Crystal; Space group; Case; Method; Result
trigonal Hf3Zr2S6Se4; P3m1, no. 156; 0.5 GPa; r2SCAN+D3(BJ); lowest ω_opt(Γ) (< 0 if imaginary) 14.16 cm⁻¹
orthorhombic ordered Ta0.25Nb0.75Mo; Pmmm, no. 47; -; PET-OMat-S (machine-learned potential); lowest ω_opt(Γ) (< 0 if imaginary) 83.98 cm⁻¹
hexagonal ScTi2Zn6; P6/mmm, no. 191; -; PET-OMat-S (machine-learned potential); lowest ω_opt(Γ) (< 0 if imaginary) 88.34 cm⁻¹
orthorhombic Na2CuAs; Cmcm, no. 63; -; LDA; lowest ω_opt(Γ) (< 0 if imaginary) 94.83 cm⁻¹
tetragonal ordered HgS0.4Te0.6; I-4m2, no. 119; -; WC; lowest ω_opt(Γ) (< 0 if imaginary) 13.94 cm⁻¹
trigonal In2Ga2STe3; P3m1, no. 156; (0001) plane strained biaxially by -3%; r2SCAN+D3(BJ); lowest ω_opt(Γ) (< 0 if imaginary) 16.64 cm⁻¹
monoclinic InGa3AsSb3; Cm, no. 8; 3 GPa; PET-MAD-S 1.6 (machine-learned potential); lowest ω_opt(Γ) (< 0 if imaginary) 40.18 cm⁻¹
monoclinic CaMg2Al2N4; Cm, no. 8; -; GGA-PBEsol; "lowest ω_opt(Γ) (< 0 if imaginary) 123.1 cm⁻¹; average high-frequency dielectric constant 5.290; n_avg (long-wavelength limit, mean over directions) 2.300"
YCuOSe; P4/nmm; at 7.5 GPa; N12; "lowest ω_opt(Γ) (< 0 if imaginary) 94.36 cm⁻¹; average high-frequency dielectric constant 8.000; n_avg (long-wavelength limit, mean over directions) 2.829; birefringence (ne − no) -0.239"
tetragonal GeSi2C2Sn; I-4m2, no. 119; -; r²SCAN; lowest ω_opt(Γ) (< 0 if imaginary) 128.3 cm⁻¹
IrPS; P213; +3.6% uniaxial strain along [001]; r²SCAN; lowest ω_opt(Γ) (< 0 if imaginary) 132.1 cm⁻¹
hexagonal Nb4B2SnTe; P-6m2, no. 187; uniaxial strain ∥ [11-20]: -1.2%; GGA-PBEsol; lowest ω_opt(Γ) (< 0 if imaginary) 87.85 cm⁻¹